Calculated properties

crystal  space group  case  method  remark  result
alpha-quartz SiO$_2$  -  phosphorus at the silicon position neighboring magnesium at the silicon position (P$_{Si}$–Mg$_{Si}$), μ$_{tot}$(q = +1) = 0 μB, μ$_{tot}$(q = 0) = 1 μB, q = 0 in a metastable atomic configuration  DD-r2SCAN  it has rearranged away from the named sites  (0/+1) level relative to the valence band maximum 2.57 eV; (0/+1) level's depth below the conduction band minimum 8.02 eV
CuAu-I ordered In$_{0.5}$Ga$_{0.5}$As  P$\bar{4}$m2  iridium at the gallium position (Ir$_{Ga}$), alloy with ordered site occupancies, energetically preferred defect structure taken separately for each charge  HSE06  the spin is unsure; not checked against measurements  (0/+1) level relative to the valence band maximum 0.38 eV; linear pressure coefficient of ε(+1/0) − E$_{VBM}$ -7 meV/GPa; pressure derivative of the (+1/0) level depth below the conduction-band minimum 111 meV/GPa
ordered Ga$_{0.125}$Al$_{0.875}$N  Cm  iridium at the aluminum position (Ir$_{Al}$), alloy with ordered site occupancy, 4b crystallographic site with 4 adjacent nitrogen atoms, 1.89 Å away on average  r2SCAN with HSE06 band edges  spin-orbit coupling matters here, and is left out; less sure for a partly filled d or f shell; the host's gap may be too narrow  (+1/+2) level relative to the valence band maximum 1.61 eV; (+1/+2) level's depth below the conduction band minimum 3.62 eV; (0/+1) level relative to the valence band maximum 2.34 eV; (0/+1) level's depth below the conduction band minimum 2.89 eV; (-1/0) level relative to the valence band maximum 3.29 eV; (-1/0) level's depth below the conduction band minimum 1.94 eV
wurtzite ZnO  P6$_3$mc  molybdenum at the zinc position (Mo$_{Zn}$), total magnetic moment 1 μB for q = +3 and 2 μB for q = +2  DD-r2SCAN  -  (+2/+3) level relative to the valence band maximum 1.35 eV; (+2/+3) level's depth below the conduction band minimum 2.00 eV
Si$_2$CN$_4$  Aea2  potassium at the silicon position (K$_{Si}$)  DD-RSH-CAM  -  (+1/+3) level relative to the valence band maximum 1.91 eV; (+1/+3) level's depth below the conduction band minimum 5.55 eV; (-2/-1) level relative to the valence band maximum 3.02 eV; (-2/-1) level's depth below the conduction band minimum 4.43 eV; (-3/-2) level relative to the valence band maximum 3.81 eV; (-3/-2) level's depth below the conduction band minimum 3.65 eV
cubic BN  -  carbon at the nitrogen position (C$_{N}$), total magnetic moment 0 μB for q = +1 and 1 μB for q = 0  DD-r2SCAN  -  (0/+1) level relative to the valence band maximum 0.61 eV; (0/+1) level's depth below the conduction band minimum 6.07 eV
ordered Hf$_{0.5}$Zr$_{0.5}$O$_2$  Pc  oxygen divacancy (Vac$_{O}$–Vac$_{O}$), O sites coordinated by 2 Hf + 1 Zr (mean bond 2.11 Å) and by 2 Hf + 2 Zr (mean bond 2.19 Å), magnetic moment 1 μB for q = +3 and 0 μB for q = +2, q = +3 in its metastable geometry  r2SCAN  one charge is never the lowest (negative U); the pair isn't bound at some charges; this method missed its lab check  (+2/+3) level relative to the valence band maximum 2.80 eV; (+2/+3) level's depth below the conduction band minimum 1.66 eV
ordered Mg$_{0.25}$Zn$_{0.75}$Se  P$\bar{4}$3m  rhenium at the magnesium position (Re$_{Mg}$), ordered alloy  G0W0@r2SCAN + r2SCAN relaxation energies  spin-orbit coupling matters here, and is left out; less sure for a partly filled d or f shell; the host's gap may be too narrow; not converged with the cell's size; not checked against measurements  (+1/+2) level relative to the valence band maximum 1.04 eV